{"formula": "CdCl2-type CoCl2", "sg": "R-3m", "case": "-2.25% (0001) biaxial strain", "xc": "rev-vdW-DF2", "strain normal to the (0001) plane [%]": 1.431}
{"formula": "Ge3C2S2", "sg": "P3", "case": "+3% biaxial strain in the (0001) plane", "xc": "r²SCAN", "strain normal to the (0001) plane [%]": -0.165}
{"formula": "WC-type NbN", "sg": "P-6m2", "case": "+2.25% biaxial strain in the (0001) plane", "xc": "PBEsol", "strain normal to the (0001) plane [%]": -0.764}
{"formula": "O3-NaScO2", "sg": "R-3m", "case": "+4.5% biaxial strain in the (0001) plane", "xc": "PBEsol", "strain normal to the (0001) plane [%]": -2.086}
{"formula": "ferroelectric LiTaO3", "sg": "R3c", "case": "+1.2% (0001) biaxial strain", "xc": "PBE", "strain normal to the (0001) plane [%]": -0.689}
{"formula": "GeBiSb3Te7", "sg": "P3m1", "case": "+2% (0001) biaxial strain", "xc": "rev-vdW-DF2", "strain normal to the (0001) plane [%]": -2.174}
{"formula": "ScCu2GaO4", "sg": "P-3m1", "case": "-1.5% (0001) biaxial strain", "xc": "PBE", "strain normal to the (0001) plane [%]": 0.714}
{"formula": "OsAgS3", "sg": "R3c", "case": "-1% biaxial strain in the (0001) plane", "xc": "PBE", "strain normal to the (0001) plane [%]": 1.722}
{"formula": "anti-CdCl2-type Cs2O", "sg": "R-3m", "case": "-3.6% (0001) biaxial strain", "xc": "PBEsol", "strain normal to the (0001) plane [%]": 2.972}
{"formula": "AlB2-type YSi2", "case": "+3% (0001) biaxial strain", "xc": "PBEsol", "strain normal to the (0001) plane [%]": -2.106}
{"formula": "ordered Ge0.125Si0.875C", "sg": "R3m", "case": "+0.8% (0001) biaxial strain", "xc": "r²SCAN", "strain normal to the (0001) plane [%]": -0.144}
{"formula": "Hf2TiN3", "sg": "P-3m1", "case": "-1.5% biaxial strain in the (0001) plane", "xc": "PBEsol", "strain normal to the (0001) plane [%]": 1.326}
{"formula": "ordered Mg0.5Zn0.5Te", "sg": "P3m1", "case": "+1% (0001) biaxial strain", "xc": "PBE", "strain normal to the (0001) plane [%]": -0.634}
{"formula": "delta-MoN", "sg": "P6_3mc", "case": "+1% (0001) biaxial strain", "xc": "PBE", "strain normal to the (0001) plane [%]": -0.576}
{"formula": "ordered K0.5Li0.5NbO3", "sg": "R3", "case": "-2% (0001) biaxial strain", "xc": "PBE", "strain normal to the (0001) plane [%]": 1.528}
{"formula": "ordered Hf0.5Zr0.5TiNbN3", "sg": "P3m1", "case": "+1.2% (0001) biaxial strain", "xc": "PBEsol", "strain normal to the (0001) plane [%]": -1.116}
{"formula": "ordered Ge0.5Sn0.5S1.5Se0.5", "sg": "P3m1", "case": "-1.5% (0001) biaxial strain", "xc": "r2SCAN+D3(BJ)", "strain normal to the (0001) plane [%]": 1.106}
{"formula": "TiS2", "sg": "P-3m1", "case": "+2% (0001) biaxial strain", "xc": "PBE+D3(BJ)", "strain normal to the (0001) plane [%]": -0.763}
{"formula": "Ta4Nb3C7", "sg": "R3m", "case": "+1% biaxial strain in the (0001) plane", "xc": "PBEsol", "strain normal to the (0001) plane [%]": -0.725}
{"formula": "TiMoTe4", "sg": "P-3m1", "case": "-3% (0001) biaxial strain", "xc": "rev-vdW-DF2", "strain normal to the (0001) plane [%]": 2.689}
{"formula": "ScGe2SbTe5", "sg": "P3m1", "case": "+0.75% (0001) biaxial strain", "xc": "rev-vdW-DF2", "strain normal to the (0001) plane [%]": -0.597}
{"formula": "Ag9InSnBi", "sg": "P3m1", "case": "-1% (0001) biaxial strain", "xc": "PBE", "strain normal to the (0001) plane [%]": 1.143}
{"formula": "Bi2RuFeO6", "sg": "R3", "case": "+0.5% (0001) biaxial strain", "xc": "PBEsol", "strain normal to the (0001) plane [%]": -0.897}
{"formula": "wurtzite SnC", "sg": "P63mc", "case": "+1.5% biaxial strain in the (0001) plane", "xc": "PBE", "strain normal to the (0001) plane [%]": -0.461}